First-principles data

formula & symmetry & case & method & remark & result \\
\hline
CsCl-type PdYb & - & neutral Pd-on-Yb antisite (Pd_Yb), 32-atom cell & TASK & - & average DOS within approximately ±0.4 eV of the Fermi level 0.339 states/eV per atom \\
SnInNi3Se2 & R-3m, No. 166 & neutral Se self-interstitial (Se_i), 28-atom cell & r2SCAN-L & - & average DOS within approximately ±0.4 eV of the Fermi level 0.453 states/eV per atom \\
CdO (001) & Fm-3m, No. 225 & 21.2 Å film & r2SCAN meta-GGA & - & absorptance of the freestanding film at 193 nm 21.82 % \\
La2PtSe & R-3m & - & DFT (PBEsol) & - & lowest optical phonon frequency at Γ (imaginary shown as negative) 75.10 1/cm \\
WNbO5 & C2/c, No. 15 & - & r2SCAN meta-GGA & - & V/N 12.1 A^3/atom \\
La4AgZn3 & P4/mmm & - & r2SCAN meta-GGA & - & average DOS within approximately ±0.4 eV of the Fermi level 0.923 states/eV per atom \\
SrSeO4 (100) & Cmcm, No. 63 & 11.2 Å film & HSE06 hybrid DFT & - & VBM depth below vacuum 8.69 eV \\
Pt2ZrSr & - & (110) surface slab, about 10 Å thick (on the ordered crystal's own axes), with Ba for the outermost Sr & DFT (PBEsol) & - & average DOS within approximately ±0.2 eV of the Fermi level 0.573 states/eV per atom \\
Sc3P2 (010) & Pnma, No. 62 & 5.6 Å film & r2SCAN+D3(BJ)-ATM & - & E_vac − E_F 3.48 eV \\
Sc5PBi3As & Imm2, No. 44 & - & PET-OMat-S (machine-learned potential) & - & E_form -0.91 eV per atom \\
Al2MnFe & P4/mmm, No. 123 & Zn at the Fe position (Zn_Fe), 1 in 8 & GAM & doubtful: it includes the strain energy of another functional's geometry & ΔE_sub -0.58 eV \\
Ta2TiCr2C5 & R3m, No. 160 & Mn at the Ti position (Mn_Ti), 1 in 4 & r2SCAN meta-GGA & not the ground state & ΔE_sub 2.91 eV \\